## VPbO2 (R-3m), spins tetrahedral
LDA results
net magnetic moment: 0.00 μB per atom

## BiCrCl₆ (C2), all spins aligned parallel
LDA results
net magnetic moment: 0.38 μB per atom

## VMnIrNi (Pmmm)
r2SCAN+rVV10 results
remark: doubtful
net magnetic moment: 0.59 μB per atom

## Cs₂NaFeF₆ (Fm-3m)
HLE17 results
net magnetic moment: 0.50 μB per atom

## FePtAl (P6₃/mmc)
vdW-DF-cx results
net magnetic moment: 0.88 μB per atom

## La₃TiAl₂O₉ (P-3m1), +1.5% biaxial strain parallel to (11-20)
PBEsol results
net magnetic moment: 0.06 μB per atom

## Pd₂Ni (P-3m1)
PBEsol results
net magnetic moment: 0.51 μB per atom

## KMoBr₆ (R-3m), lattice fixed to that of RbMoBr₆
HSE06 results
net magnetic moment: 0.12 μB per atom